Calculated properties

Formula & Symmetry & System & Theory & Remark & Result & expt. \\
\hline
Zn2SiSe4 & I-42m & - & DFT-r2SCAN & signs depend on the cell's orientation & second-harmonic coefficient (d14) 24.1 pm/V & - \\
anatase titanium(IV) oxide & - & free carriers (electrons) & r2SCAN with spin–orbit coupling & - & highest power factor over relaxation time (300 K) 5.7 ×10¹⁰ W/(m K² s); highest power factor over relaxation time (600 K) 15 ×10¹⁰ W/(m K² s); highest power factor over relaxation time (900 K) 26 ×10¹⁰ W/(m K² s) & - \\
Cu2AlCrO4 & P-3m1, #164 & for T = 600 K & r2SCAN+U & - & cubic forces at classical thermal displacements percent of harmonic 20; four phonon percent of heat carrying phonons scattering 16; tunnelling percent of conductivity 2 & - \\
B20 FeGe & P213 & Fe 2p core level, reference: LaFePO, in space group 129 & DFT-r2SCAN & - & binding energy from the Fermi level 707.07 eV; binding energy shift 0.27 eV; initial state part of the shift 0.38 eV; screening part of the shift -0.11 eV & - \\
Ba2Fe2OSe2F2 & I4/mmm, #139 & - & r2SCAN and HSE06 & - & static dielectric constant 15.2 & - \\
cubic Y2O3 & Ia-3 & at 300 K & DFT-r2SCAN & - & frequency below which heat is carried (50%) 60 cm-1; frequency below which heat is carried (90%) 142 cm-1 & - \\
BaSiN2 & Cmce, #64 & p-type transport & HSE06 with spin–orbit coupling & - & Seebeck coefficient at 300 K (doping 1e+18 per cm³) 528 μV/K; Seebeck coefficient at 300 K (doping 1e+19 per cm³) 334 μV/K; Seebeck coefficient at 300 K (doping 1e+20 per cm³) 171 μV/K; Seebeck coefficient at 300 K (doping 1e+21 per cm³) 82 μV/K & - \\
MgCuP & Pnma, #62 & - & r2SCAN with spin–orbit coupling & The undoped crystal's own electrons and holes change the coefficient by 10 μV/K or more up to 10¹⁸ per cm³ at 300 K, up to 10¹⁹ at 600 K and up to 10²⁰ at 900 K, and the second set's often at heavier doping and lower temperature too. Those values, of which some even have their sign reversed, hang on the gap, and on giving electrons and holes the same relaxation time. r2SCAN usually makes a gap too narrow. HSE06 gives these bands a gap of 0.50 eV & undoped conductivity over relaxation time (300 K) 0.046 ×10¹⁸ per Ω m s; undoped conductivity over relaxation time (600 K) 0.85 ×10¹⁸ per Ω m s; undoped conductivity over relaxation time (900 K) 2.8 ×10¹⁸ per Ω m s & - \\
ScGa(BO3)2 & R-3 & - & DFT-r2SCAN & - & volume 9.3 Å³/atom & - \\
Na2UF6 & P-3, #147 & - & r2SCAN+U & - & energy above hull 0.0 meV/atom; density 5.75 g/cm³ & Na2UF6 (α, disordered fluorite type, Fm-3m): density = 5.08 g/cm³ (X-ray density, X-ray diffraction) \\
ZnTeO4 & P2/c, #13 & for T = 300 K & DFT-r2SCAN & - & frequency below which heat is carried in 100 nm grains (50%) 90 cm-1; frequency below which heat is carried in 100 nm grains (90%) 362 cm-1 & - \\
strontium orthogermanate (Sr2GeO4) & Fddd, #70 & - & DFT-r2SCAN & - & percent change of axes for 1 percent of volume (a) 0.32; percent change of axes for 1 percent of volume (b) 0.44; percent change of axes for 1 percent of volume (c) 0.23 & - \\
FeCr(PO4)2 & P21/m, #11 & - & r2SCAN+U and HSE06 & - & electronic permittivity 3.53; ionic permittivity 4.87; refractive index 1.88; birefringence 0.059; reflectance below the gap 0.093; electronic polarisability 14.5 Å³ per formula unit & - \\
H-type lanthanum pyrosilicate & - & - & DFT-r2SCAN & - & mean linear thermal expansion at 300 K 10.5 ppm/K; mean linear thermal expansion from 300 to 1000 K 11.7 ppm/K; fully quasi harmonic thermal expansion at 300 K 11.1 ppm/K; mean Gruneisen parameter at 300 K 1.13; thermal pressure at 300 K 2.5 MPa/K; zero point swelling 0.72 % of volume & - \\
LaTiAsO2 & Cmcm, #63 & for T = 300 K & DFT-r2SCAN & metallic, and in good metals electrons carry most of the heat; the lattice part leaves out scattering by electrons, so may be too high & lattice thermal conductivity within one 100 nm grain (a) 5.7 W/(m K); lattice thermal conductivity within one 100 nm grain (b) 4.3 W/(m K); lattice thermal conductivity within one 100 nm grain (c) 5.0 W/(m K) & - \\
HfRhIrZn & F-43m, #216 & - & DFT-r2SCAN & - & plasma energy 2.7 eV; root mean square Fermi speed 0.66 ×10⁶ m/s; coupling weighted logarithmic mean phonon energy 14 meV; coupling weighted root mean square phonon energy 16 meV; lambda times mean square phonon energy 16 meV²; phonon energy below which half of lambda lies 14 meV & - \\